Computed values

Rb₄Au₆Se₃S₂ (P31m) by r²SCAN+rVV10 -> density 6.80 g/cm³, energy above competing phases 7 meV/atom, cohesive energy 3.38 eV/atom
PdAu (011̄2) surface (R3̄m) by PET-MAD -> adsorption energy of whole CH4 by a learned potential, which relaxed the structures -0.26 eV